Calculated properties

ThNiSi in I41md, tetragonal, (110) surface, 4.3 Å film; DFT-r2SCAN; mean nearest-neighbour distance 2.394 Å; film thickness (nucleus to nucleus) 2.825 Å; closest atom–atom distance 2.228 Å
Ba3Ga2, (110)-oriented slab, about 12 Å thick, with Eu for the outermost Ba; DFT-PBEsol; mean nearest-neighbour distance 3.023 Å; vertical distance between the top and bottom atoms 9.861 Å; minimum distance d_min from a substitution site to any atom in the rest of the slab 3.138 Å